Simulation summary

Compound  Space group  Case  Functional  Remark  Formation energy per atom [eV per atom]
BaFCl  P4/nmm, no. 129  -  DFT-PBEsol  -  -3.3
InGaSbBi  R3m, no. 160  1/1 superlattice  PBE+D3  doubtful: it includes the strain energy of another functional's geometry  0.0
InAlSbAs  R3m  -  DFT-PBE  doubtful: it includes the strain energy of another functional's geometry  -0.2
SrLaPd4Ge4  P4/mmm, no. 123  1/1 superlattice  DFT-r2SCAN  -  -0.8
MgTlH3  Pm-3m, no. 221  -  DFT-PBE  -  0.1
Mo2Ni2Cu2AlIr  Pmmm  2 + 2 superlattice  DFT-PBEsol  -  0.0
WAl5  P6_322, no. 182  -  DFT-PBE  doubtful: it includes the strain energy of another functional's geometry  -0.2
Sr2Ca2As2O  I4/mmm, no. 139  1/1 superlattice  DFT-PBEsol  -  -1.6